r2SCAN+rVV10 gives w-AlN:B with B at 8.33% of cation sites, filling adjacent (0001) cation layers successively (fully relaxed Al44B4N48 supercell) a volume per cation of 20.03 Å³, a c-to-a ratio of 1.596 and an average internal parameter u of 0.3803.

r2SCAN+rVV10 predicts that layered hexagonal phase of GaN containing zinc at 16.7% and hafnium at 16.7% of the cation sites, constrained to stay flat (fully relaxed, single Ga32Zn8Hf8N48 SQS) has a volume per cation of 23.29 Å³ and a c-to-a ratio of 1.379.

r2SCAN+rVV10 predicts that tetragonal P42/nmc ZrO2 co-doped with Y on 3.12% of cation sites and F on 1.56% of anion sites (fully relaxed, single Zr31YO63F SQS) has a volume per cation of 33.75 Å³.

r2SCAN+rVV10 gives wurtzite Al0.83Sc0.17N containing 4.17 at.% indium relative to total cations (fully relaxed, single Al38Sc8In2N48 SQS) a volume per cation of 22.27 Å³, a c-to-a ratio of 1.580 and an average internal parameter u of 0.3856.

r2SCAN+rVV10 gives Hf0.5Zr0.5O2:Ti (Pca2₁, Ti on 18.8% of cation sites) (zero stress, single Hf13Zr13Ti6O64 SQS, lowest-energy unconstrained switching path found, 32 f.u. reversed) a volume per cation at the transition state of 33.16 Å³ and a computed bandgap (at the transition state) of 3.43 eV.

r2SCAN+rVV10 predicts that Al–Ge co-doped polar o-phase ZrO2 (Pca2_1) with Al on 6.25% and Ge on 3.12% of cation sites, compensated by vacancies on 1.56% of O sites (fully relaxed, single Zr29Al2GeO63 SQS) (remark: the polar phase is strongly distorted) has a volume per cation of 33.48 Å³ and an avg. polar displacement of anions vs. ideal fluorite lattice sites of 0.194 Å.

r2SCAN+rVV10 gives h-BN-like bulk GaN (layers kept flat) with 50 cat.% Sc overall and alternating Sc-containing and Sc-free basal planes (fully relaxed Ga24Sc24N48 supercell) a volume per cation of 24.28 Å³ and a c-to-a ratio of 1.264.

r2SCAN+rVV10 predicts that wurtzite AlN containing 16.7 at.% lutetium relative to total cations ((0001) film, ε_xx = ε_yy = +2%, single SQS cell (Al40Lu8N48), lowest unconstrained switching pathway found, 48 f.u. switched) has a volume per cation at the transition state of 23.12 Å³, a ratio of lattice constants c/a at the transition state of 1.525 and a computed bandgap (at the transition state) of 3.46 eV.

r2SCAN+rVV10 gives Hf0.5Zr0.5O2 (polar orthorhombic, No. 29) doped with V on 12.5% of cation sites and N on 6.25% of anion sites (stress-free, one Hf14Zr14V4O60N4 SQS, homogeneous ferroelectric reversal, oxygen shifting across the cation planes via the Pbcm phase) a volume per cation at the transition state of 32.20 Å³ and a computed bandgap (at the transition state) of 1.24 eV.

r2SCAN+rVV10 predicts that wurtzite AlN with Mg on 16.7% of the cation sites and Sn on 16.7% of the cation sites (stress-free, one quasi-random Al32Mg8Sn8N48 cell) has a volume per cation of 22.88 Å³, a c-to-a ratio of 1.601 and an average internal parameter u of 0.3819.

r2SCAN+rVV10 predicts that wurtzite GaN with Zn on 16.7% of the cation sites and Zr on 16.7% of the cation sites (stress-free, one quasi-random Ga32Zn8Zr8N48 cell, uniform polarization reversal through the layered hexagonal structure) has a volume per cation at the transition state of 23.47 Å³, a ratio of lattice constants c/a at the transition state of 1.386 and a computed bandgap (at the transition state) of 1.43 eV.

r2SCAN+rVV10 predicts that monoclinic HfO2, space group P21/c, doped with barium (3.12% of cation sites) and containing 1.56% compensating oxygen vacancies (polar-phase (001) in-plane lattice, ε_∥ = -3%, this phase in its lowest-energy epitaxial orientation, single quasirandom Hf31BaO63 supercell) has a volume per cation of 33.10 Å³ and a mean biaxial stress (tension positive) of -14.1 GPa.

r2SCAN+rVV10 gives wurtzite GaN containing 16.7 at.% indium relative to total cations ((0001) film, +3% epitaxial strain, one Ga40In8N48 SQS supercell) a volume per cation of 24.89 Å³, a c-to-a ratio of 1.552, an average internal parameter u of 0.3852 and a mean biaxial stress (tension positive) of 10.9 GPa.

r2SCAN+rVV10 gives wz-AlN:Zn,Zr with 12.5% Zn and 12.5% Zr as percentages of all cation sites (no applied stress, one quasirandom Al36Zn6Zr6N48 supercell, single-domain homogeneous reversal by way of the h-BN-type structure) a volume per cation at the transition state of 21.16 Å³, a ratio of lattice constants c/a at the transition state of 1.286 and a computed bandgap (at the transition state) of 1.27 eV.

r2SCAN+rVV10 predicts that yttrium-doped Hf0.5Zr0.5O2 in the polar Pca2_1 phase, Y on 6.25% of cation sites with compensating V_O on 1.56% of O sites ((001) film, -3% biaxial strain, Hf15Zr15Y2O63 SQS cell, homogeneous polarization switching via the tetragonal phase) has a volume per cation at the transition state of 32.44 Å³ and a computed bandgap (at the transition state) of 4.07 eV.

r2SCAN+rVV10 gives HfO2:Ti (Pca2₁, Ti on 6.25% of cation sites) ((001) film, -3% epitaxial strain, one Hf30Ti2O64 SQS supercell) a volume per cation of 31.50 Å³, an avg. polar displacement of anions vs. ideal fluorite lattice sites of 0.311 Å and a mean biaxial stress (tension positive) of -16.1 GPa.

r2SCAN+rVV10 predicts that La–Gd co-doped polar o-phase HfO2 (Pca2_1) with La on 6.25% and Gd on 6.25% of cation sites, compensated by vacancies on 3.12% of O sites (fully relaxed, single Hf28La2Gd2O62 SQS) has a volume per cation of 34.27 Å³ and an avg. polar displacement of anions vs. ideal fluorite lattice sites of 0.226 Å.

r2SCAN+rVV10 predicts that Zn/O co-substituted wurtzite Al0.75Sc0.25N (4.17% of cation sites Zn, 4.17% of anion sites O) (fully relaxed, single Al34Sc12Zn2N46O2 SQS) has a volume per cation of 22.54 Å³, a c-to-a ratio of 1.558 and an average internal parameter u of 0.3896.

r2SCAN+rVV10 predicts that Sc-doped layered hexagonal GaN (33.3% of cation sites, layers held flat) (-1% biaxial strain relative to the wurtzite phase's (0001) plane, one Ga32Sc16N48 SQS cell) has a volume per cation of 22.73 Å³, a c-to-a ratio of 1.507 and a mean biaxial stress (tension positive) of -25.7 GPa.

r2SCAN+rVV10 gives cubic zinc-blende GaN with 2.08% of the cations substituted by Li and 4.17% by Zr (fully relaxed, single Ga45Zr2LiN48 SQS) a volume per cation of 22.97 Å³.

r2SCAN+rVV10 gives wurtzite Al0.75Sc0.25N with La on 4.17% of the cation sites (stress-free, one quasi-random Al34Sc12La2N48 cell, lowest unconstrained path found for polarization reversal in 48 formula units) a volume per cation at the transition state of 23.63 Å³, a ratio of lattice constants c/a at the transition state of 1.576 and a computed bandgap (at the transition state) of 3.16 eV.

r2SCAN+rVV10 predicts that HfO2:Ce (Pca2₁, Ce on 6.25% of cation sites) (polar-phase (111) in-plane lattice, ε_∥ = -2%, this phase in its lowest-energy epitaxial orientation, single quasirandom Hf30Ce2O64 supercell) has a volume per cation of 32.88 Å³ and a mean biaxial stress (tension positive) of -8.3 GPa.